Co4 Ti1 V1 in F-43m by MACE-MPA-0 (machine-learned potential) (remark: without LO-TO splitting) -> highest Γ-point phonon frequency 366 cm-1